DFT results

transition-state theory on HSE06-D3(BJ)//r2SCAN+rVV10 predicts that the etch step (*Ge)(*GeH)(*Si)SiH + Cl2(g) → (*Ge)(*Si)SiHCl + *GeHCl (Cl2 breaking the Si-Ge dimer bond) on Si0.5Ge0.5(100)(2×1) with one H per dimer atom (four-coordinate silicon site, initial bond distances 1.49 Å to hydrogen, 2.36 Å to silicon, 2.40 and 2.45 Å to germanium, 1.22 nm² cell) (remark: r2SCAN+rVV10 missed its lab check on barriers; a lower path may exist; one random arrangement of the alloy) has a log10 of the rate in s⁻¹ at which a free site reacts over the barrier with the gas at 1 Torr, 25 °C of -1.7, a log10 of the rate in s⁻¹ at which a free site reacts over the barrier with the gas at 1 Torr, 250 °C of 0.3, a log10 of the rate in s⁻¹ at which a free site reacts over the barrier with the gas at 1 Torr, 600 °C of 1.5, a log10 of the rate coefficient in s⁻¹ for crossing the activation barrier from the adsorbed state, 25 °C of 4.4, a log10 of the rate coefficient in s⁻¹ for crossing the activation barrier from the adsorbed state, 250 °C of 7.9 and a log10 of the rate coefficient in s⁻¹ for crossing the activation barrier from the adsorbed state, 600 °C of 9.7. transition-state theory on RPBE//r2SCAN+rVV10 predicts that the etch step (*Si)3Si(OH) + HF(g) → (*Si)3SiF + H2O(g) (HF replacing OH) on Si(111), with one OH on each top Si atom (1.15 nm² supercell) (remark: r2SCAN+rVV10 missed its lab check on barriers) has a log10 of the rate in s⁻¹ at which a free site reacts over the barrier with the gas at 1 Torr, 25 °C of -9.0, a log10 of the rate in s⁻¹ at which a free site reacts over the barrier with the gas at 1 Torr, 250 °C of -4.4, a log10 of the rate in s⁻¹ at which a free site reacts over the barrier with the gas at 1 Torr, 600 °C of -1.9, a log10 of the rate coefficient in s⁻¹ for crossing the activation barrier from the adsorbed state, 25 °C of -4.4, a log10 of the rate coefficient in s⁻¹ for crossing the activation barrier from the adsorbed state, 250 °C of 2.8 and a log10 of the rate coefficient in s⁻¹ for crossing the activation barrier from the adsorbed state, 600 °C of 6.6. transition-state theory on r2SCAN+rVV10 gives the etch step (*O)3Si(OCH3) + HCl(g) → (*O)3SiCl + CH3OH(g) (HCl replacing OCH3) on SiO2(101) surface in the α-cristobalite phase with a silanol number of 4.9 OH/nm² (single silanols) (cell area 1.63 nm²) (remark: this method missed its lab check on barriers) a log base 10 of the number of barrier crossings per second per open site from the gas at 25 °C and 1 Torr of -12.5, a log base 10 of the number of barrier crossings per second per open site from the gas at 250 °C and 1 Torr of -6.4, a log base 10 of the number of barrier crossings per second per open site from the gas at 600 °C and 1 Torr of -3.1, a log₁₀[k(25 °C)/s⁻¹] for reaction from the adsorbed complex of -10.1, a log₁₀[k(250 °C)/s⁻¹] for reaction from the adsorbed complex of -0.6 and a log₁₀[k(600 °C)/s⁻¹] for reaction from the adsorbed complex of 4.4.